Simulation summary

Within r²SCAN, Ca1 Cr1 O4 [Cmcm, no. 63] is found to have a NN Cr–O separation of 1.62 Å and a NN Ca–O separation of 2.34 Å.
Within r²SCAN, KAu [Pm-3m] is found to have a NN K–Au separation of 3.40 Å.
Nb1 Ni3 Se4 [P-43m, no. 215] was studied in r²SCAN, where its NN Ni–Se separation equals 2.41 Å and its NN Nb–Se separation equals 2.45 Å.
Within r²SCAN, Hf1 Ru1 Sc1 Zn1 [P4mm, no. 99] is found to have a NN Hf–Ru separation of 2.74 Å, a NN Sc–Ru separation of 2.84 Å and a NN Sc–Zn separation of 2.87 Å.